Computed values

Formula  Space group  System  Theory  Electron mobility μe at 300 K along the second-highest-mobility axis (AMSET) [cm² V⁻¹ s⁻¹]  Fraction of electron scattering due to polar phonons in the pure crystal at 300 K [%]  Intrinsic electron–polar-phonon scattering rate at 300 K [per ps]  AMSET-calculated mobility at 300 K for an electron concentration of 10¹⁹ cm⁻³ [cm² V⁻¹ s⁻¹]  σ (AMSET, ne = 10¹⁹ cm⁻³, T = 300 K) [S/cm]  Peak n-type thermoelectric power factor S²σ at 300 K along the most favorable axis, from AMSET [μW/(cm K²)]
GaAlN2 (gallium aluminum nitride)  P3m1  temperature: 300, carriers: electrons, doping: 19  DFT (r2SCAN)  1121  68  4.3  238  382  6.9
BaCdO2 (barium cadmium oxide)  Pnma  temperature: 300, carriers: electrons, doping: 19  DFT (r2SCAN)  91  100  55.5  105  169  3.4
HgAg2SiSe3S  Cm  temperature: 300, carriers: electrons, doping: 19  DFT (r2SCAN)  223  92  54.3  155  248  2.6